DFT results

1. β-ZrF4(100) surface, ligand transfer F* + BCl3 → Cl* + BFCl2, which hands Cl to a top Zr atom (originally bonded to 6 F; already with 2 Cl in place of as many F), 1.54 nm² surface cell: ωB97M-V//r2SCAN+rVV10 (remark: not checked against measurements; other bonds change too) ΔE_rxn (separated reactants → separated products) -0.31 eV